Q: What does PBEsol give for CrVO4-type VPO4 [Cmcm] (remark: not the ground state; doubtful)?
A: The near-Fermi-level density of states (DOS, window half-width ≈ 0.4 eV) is 0.451 states/eV per atom and the spin polarisation near the Fermi level is 99.96 %.

Q: What does r2SCAN give for CaTi2S4 [Imma]?
A: The near-Fermi-level density of states (DOS, window half-width ≈ 0.4 eV) is 0.404 states/eV per atom, the spin polarisation near the Fermi level is 95.99 % and the highest spin moment of any atom is 0.879 μ_B.

Task: estimate the PBEsol result for Co3NiSi8 [C2/m] (+1% biaxial strain in the (001) plane, other dimensions held).
Answer: near-Fermi-level density of states (DOS, window half-width ≈ 0.4 eV) 0.274 states/eV per atom, total energy per atom referenced to zero strain 3.238 meV per atom and mean biaxial stress (tension positive) 4.093 GPa

Q: What does r2SCAN+rVV10 give for In8WSSe6 [P3m1] (at 0.5 GPa)?
A: The near-Fermi-level density of states (DOS, window half-width ≈ 0.4 eV) is 0.233 states/eV per atom.

Q: What does PBE give for W2CrO9 [Cmmm] (lattice fixed to that of W2MoO9)?
A: The near-Fermi-level density of states (DOS, window half-width ≈ 0.4 eV) is 0.278 states/eV per atom and the highest spin moment of any atom is 0.056 μ_B.

Q: What does r2SCAN give for PtCu5Al6 [Pmmm]?
A: The near-Fermi-level density of states (DOS, window half-width ≈ 0.4 eV) is 0.212 states/eV per atom.

Q: What does WC give for Ta2NbTiN4 [P3m1]?
A: The near-Fermi-level density of states (DOS, window half-width ≈ 0.4 eV) is 0.304 states/eV per atom.

Task: estimate the PBEsol result for NaSb3O9 [P6/mmm].
Answer: near-Fermi-level density of states (DOS, window half-width ≈ 0.4 eV) 0.518 states/eV per atom

Q: What does PBE give for MnFe2Co4Ni5 [Pmm2] (+1.6% biaxial strain in (001), no Poisson relaxation)?
A: The near-Fermi-level density of states (DOS, window half-width ≈ 0.4 eV) is 1.024 states/eV per atom, the spin polarisation near the Fermi level is -42.81 %, the highest spin moment of any atom is 3.146 μ_B and the mean biaxial stress (tension positive) is 6.035 GPa.

Q: What does PBEsol give for chromium(III) nitride (CrN) [I4/mmm] (pressure: 5 GPa) (remark: doubtful)?
A: The near-Fermi-level density of states (DOS, window half-width ≈ 0.4 eV) is 0.648 states/eV per atom.

Task: estimate the r2SCAN result for Cr2WHfN4 [P3m1] ((0001) biaxial strain, ε = -3%) (remark: doubtful).
Answer: near-Fermi-level density of states (DOS, window half-width ≈ 0.4 eV) 0.468 states/eV per atom, total energy per atom referenced to zero strain 38.08 meV per atom and mean biaxial stress (tension positive) -21.88 GPa

Q: What does PBEsol give for HfTiSiGe [Pm]?
A: The near-Fermi-level density of states (DOS, window half-width ≈ 0.4 eV) is 0.524 states/eV per atom.